substitutional Cr on the Mo site in freestanding 2H-MoTe2 monolayer by hybrid DFT (HSE06) (remark: such sites, shapes and spins missed their lab check) => nearest-neighbor distance of the Cr atom (to Te) in the +1 charge state 2.68 Å, Bader charge on Cr (q = +1) 0.83 e, nearest-neighbor distance of the Cr atom (to Te) in the 0 charge state 2.69 Å, Bader charge on Cr (q = 0) 0.85 e, nearest-neighbor distance of the Cr atom (to Te) in the -1 charge state 2.65 Å, Bader charge on Cr (q = -1) 0.86 e
SiO2(101) (α-cristobalite, single SiOH: 4.9 nm⁻²), Si atom (in Cl2HOSi; bonded to O and 2 Cl, and to O of the surface) of the adsorbed product of the step O-SiCl3* + H2O → O-SiCl2(OH)* + HCl (earlier: SiCl4 binds at O-H and loses Cl as HCl), 0.61 nm⁻² coverage by r2SCAN ΔSCF on r2SCAN+rVV10 geometries (remark: its lab check passed, but had no case like this; the product may have lower forms) => Si 2p3/2 BE (vs. E_vac of the adsorbate-free surface, one-point calibration to experiment) 109.10 eV, Si 2p3/2 core-level shift with respect to the substrate line 0.45 eV, Si 2p3/2 CLS in the initial-state approximation, relative to the substrate peak 0.59 eV, final-state contribution to the Si 2p3/2 core-level shift relative to the substrate peak -0.14 eV
interstitial O in a stack of amorphous SiO2 between TaN(001) electrodes with 4.0 more O per nm², 3.3 Å inside the electrode from interface 1, 8.0×10¹³ per cm² by hybrid DFT (HSE06) (remark: one site in one model; not checked against measurements) => E^f at E_F of the metal electrode, vs. O2 molecules -0.70 eV
CHF3 adsorbed on Si(111), with one H on each top Si atom, coverage 0.87 per nm², intact by r2SCAN+rVV10 (remark: not checked against measurements) => E_slab+ads − E_slab − E_ads,free -0.14 eV
a (111) superlattice of rock-salt MgO and CaO, 1 and 1 cation planes in turn, stress-free by HSE06 on r2SCAN+rVV10 geometries (remark: not checked against measurements) => energy relative to 0.5 rock-salt MgO + 0.5 rock-salt CaO 191.8 meV per formula unit
reaction SiCl2(PH3)(g) + e⁻ → SiCl(PH3)(g) + Cl⁻(g) by PBE0-D3(BJ)//ωB97X-D3(BJ) (remark: not checked against measurements) => thermochemical threshold at 0 K 0.54 eV
amorphous In-Ga-Zn oxide (In:Ga:Zn = 2:2:1), O atom (bonded to 3 In and 1 Zn; 3.79 Å from the defect) at interstitial H (charge -1; as a hydroxyl; nearest metals In at 2.6 Å, Ga at 2.7 Å, In at 2.8 Å, In at 2.9 Å and In at 2.9 Å) by LAK on r2SCAN geometries (remark: such values missed their lab check; a learned potential made the glass; the structure isn't a minimum in HSE06; metals trap two of the electrons, and in HSE06 such forms are almost never as stable as charge +1; includes a lasting rearrangement of the glass) => ¹⁷O C_Q 2.07 MHz
SiIOC(CH3)(CHC(CH3)(O))/NiSi(111) (Ni/Si termination) by RPBE//rev-vdW-DF2 (remark: the same calculation in rev-vdW-DF2 missed its lab check) => formation energy referenced to gas-phase CH4, H2O, SiH4, HI and H2 4.69 eV